Calculations on the Ti-Co-Al compound TiCo2Al2 (I4/mmm) with LDA yield a net magnetic moment μ of 0.51 μB/atom.
Calculations on Hf2 Mo1 S4 Se4 Ta1 (C2/m) with HSE06+D3(BJ) (remark: not the ground state) yield a net magnetic moment μ of 0.24 μB/atom.
Calculations on vanadium oxide (VO) (P-62m) with MS2 yield a net magnetic moment μ of 0.55 μB/atom.
Calculations on Sc2Ti3Ir (R-3m) with HISS yield a net magnetic moment μ of 0.84 μB/atom.
With r²SCAN+SOC, we obtain for C4 Cr2 Si1 Ta1 (P3m1) (P = 4.5 GPa) a net magnetic moment μ of 0.45 μB/atom.
Calculations on the V-Mn-Ru-Ir compound V2MnRu2Ir (I4/mmm) with HSE06 (remark: not the ground state) yield a net magnetic moment μ of 1.01 μB/atom.
Calculations on iron carbide (FeC2) (Pmmn) with PBEsol yield a net magnetic moment μ of 0.16 μB/atom.
With r²SCAN+rVV10, we obtain for the Mg-Fe-Pt compound MgFePt2 (P4/mmm) a net magnetic moment μ of 0.93 μB/atom.